Task: estimate the PET-OMAD, anharmonic (SCPH), static frequency at 300 K (on a structure that the potential relaxed and DFT didn't) result for Br<sub>2</sub>Pb (No. 141) (temperature: 300).
Answer: static frequency of the lowest optical mode at Γ at 300 K by SCPH in a learned potential 24 cm⁻¹

Task: estimate the optB86b-vdW result for Br<sub>2</sub>SSr<sub>2</sub> (No. 164).
Answer: formation energy -2.20 eV per atom

Q: What does r2SCAN give for AgGaSe<sub>4</sub>Sn (No. 82)?
A: The density is 5.32 g/cm³ and the cohesive energy is 3.22 eV/atom.
In the lab, AgGaSe4Sn (tetragonal) shows a density of 5.419 g/cm³ (calculated from X-ray cell).

Task: estimate the r2SCAN result for CaNi<sub>2</sub>Si<sub>2</sub> (No. 139).
Answer: formation energy -0.51 eV per atom